First-principles data

1. YAl3N4 (Cm), substitutional Mn impurity at the Y site, ordered alloy: DD-RSH-CAM distance between Mn and its nearest neighbor N in the +3 charge state 1.82 angstrom, Mn displacement from the ideal lattice site, charge state +3 0.02 angstrom, distance between Mn and its nearest neighbor N in the +1 charge state 1.88 angstrom, Mn displacement from the ideal lattice site, charge state +1 0.03 angstrom, distance between Mn and its nearest neighbor N in the 0 charge state 1.90 angstrom, Mn displacement from the ideal lattice site, charge state 0 0.04 angstrom